Calculated properties

We ran LMBJ on TaSrH₇ in P2₁/m, monoclinic (12 GPa) (remark: doubtful) and found that its electron effective mass is 2.04 m_e.
We ran r2SCAN on AgCuSb₂S₄ in Pmn2₁, orthorhombic and found that its electron effective mass is 0.37 m_e.
When MgCaRb₂Sb₂ in P4̄m2, tetragonal is calculated with PBEsol, the electron effective mass is 0.16 m_e.
We ran r2SCAN+D3(BJ) on montroydite (mercury monoxide) (-1.6% uniaxial strain parallel to [010]) and found that its electron effective mass is 1.26 m_e.
We ran GLLB-SC on Zn₃BeSe₄ in P4̄3m, cubic (-3% uniaxial strain parallel to [001]) and found that its electron effective mass is 0.16 m_e.
We ran HSE06+D3(BJ) on bromoform (CHBr₃) in P6₃, hexagonal and found that its electron effective mass is 1.28 m_e.
When C₄H₁₅B₁₁Br₆Ge in P1̄, triclinic is calculated with r2SCAN+D3(BJ), the electron effective mass is 1.00 m_e.
When Cd2SeTe in P-4m2 is calculated with r2SCAN+SOC, the electron effective mass is 0.08 m_e.
We ran LDA on ScBiCu₂Se₄ in I4̄2m, tetragonal and found that its electron effective mass is 2.39 m_e.
We ran rev-vdW-DF2 on ordered W₀.₂₅Mo₀.₇₅Se₂ in P6̄m2, hexagonal (under biaxial strain of -3% in the (0001) plane) and found that its electron effective mass is 0.46 m_e.
We ran rVV10 on C₆Al₂Cl₁₀N₂S₄ in P1̄, triclinic (+1% uniaxial strain parallel to [001]) and found that its electron effective mass is 1.90 m_e.
We ran r2SCAN on TlIF₆ in R3̄m, rhombohedral and found that its electron effective mass is 1.26 m_e.
When YClAt₂ in R3m, rhombohedral (at the lattice parameters of LaClAt₂) is calculated with rev-vdW-DF2 (remark: doubtful), the electron effective mass is 0.75 m_e.
When ordered In₀.₂Ga₀.₈N in Cm, monoclinic (3 GPa) is calculated with PBEsol, the electron effective mass is 0.12 m_e.
We ran rev-vdW-DF2 on ordered WSe₁.₅Te₀.₅ in P3m1, trigonal and found that its electron effective mass is 0.48 m_e.
When GeP₂O₆F₂ in P3̄, trigonal (at the lattice parameters of SnP₂O₆F₂) is calculated with LDA, the electron effective mass is 1.33 m_e.